Simulation summary

Crystal	System	Method	Theoretical band gap [eV]
Ca2MgIn6	(10-10)-cut slab, about 11 Å thick (on the ordered crystal's own axes), with Al for the outermost In	DFT (r2SCAN)	0.00